At the HSE06 level, ZrMoSe2Te2 (space group P-6m2) shows a N(E) within ~0.2 eV of EF of 0.333 states/eV per atom.
According to r²SCAN, δ′-NbN (space group P6_3/mmc, #194) (pressure: 5 GPa) has a N(E) within ~0.2 eV of EF of 0.176 states/eV per atom, a mean Fermi speed of 4.683 10⁵ m/s, a G_VRH of 222.7 GPa, an isotropic Young's modulus in the Voigt–Reuss–Hill (VRH) scheme of 552.7 GPa, a c11 of 650.0 GPa and a c12 of 239.7 GPa. Experimentally, NbN (phase not stated) at ambient pressure has a shear modulus of 156 GPa (isotropic average). Experimentally, NbN (ε, hexagonal, P63/mmc) at ambient pressure has a Young's modulus of 480 GPa.
At the PBEsol level, the zirconium indium aluminum carbide Zr2InAlC (space group P4/mmm, #123) shows a N(E) within ~0.2 eV of EF of 0.637 states/eV per atom, a ħω_p (directional average) of 4.667 eV, an ωp (basal plane) of 4.683 eV, a c-axis Drude plasma frequency of 4.635 eV, a (ρλ)_avg over directions of 11.38 10⁻¹⁶ Ω m² and an in-plane ρλ product of 12.06 10⁻¹⁶ Ω m².
According to BEEF-vdW, intermetallic Pt5Cd (space group C2/m, #12) (with the lattice vectors of Pt5Zn) has a N(E) within ~0.2 eV of EF of 1.019 states/eV per atom.
At the PBEsol level, intermetallic AlLa2Y (space group I-4m2, #119) (remark: doubtful: the average over energy may be far from the value at the Fermi level itself, and can even change the other way) shows a N(E) within ~0.2 eV of EF of 1.369 states/eV per atom.
At the PBEsol level, C1 Co1 N2 (space group P6_3/mmc, #194) (-3% equibiaxial strain in (0001)) shows a N(E) within ~0.2 eV of EF of 0.353 states/eV per atom, an E_strain of 11.56 meV/atom and a ⟨σ∥⟩ (tension positive) of -7.486 GPa.
At the LAK level, the tantalum tungsten titanium carbide Ta2WTiC2 (space group Pm, #6) shows a N(E) within ~0.2 eV of EF of 0.257 states/eV per atom.
At the BLYP level, L11 PtPd shows a N(E) within ~0.2 eV of EF of 2.176 states/eV per atom and a mean Fermi speed of 3.003 10⁵ m/s.
At the PBEsol+SOC level, intermetallic HfTiCu (space group I4mm, #107) shows a N(E) within ~0.2 eV of EF of 0.606 states/eV per atom and a mean Fermi speed of 3.200 10⁵ m/s.
At the optB86b-vdW level, the tin germanide SnGe (space group Cm, #8) shows a N(E) within ~0.2 eV of EF of 0.424 states/eV per atom and a mean Fermi speed of 5.915 10⁵ m/s.
At the revTPSS level, intermetallic WRuCo2 (space group I-4m2, #119) shows a N(E) within ~0.2 eV of EF of 0.959 states/eV per atom, a mean Fermi speed of 3.203 10⁵ m/s, a DOS spin polarization near EF of -17.56 % and a largest on-site spin moment of 1.202 μ_B.
According to PBEsol, C54 TiSi2 (under uniaxial strain of +1.2% in the [001] direction) has a N(E) within ~0.2 eV of EF of 0.378 states/eV per atom, a ħω_p (directional average) of 5.120 eV, a (ρλ)_avg over directions of 11.99 10⁻¹⁶ Ω m² and an axial stress under uniaxial loading (tensile positive) of 4.561 GPa. In experiments on unstrained TiSi2 (Fddd), the plasma energy is 4.2 eV (optical).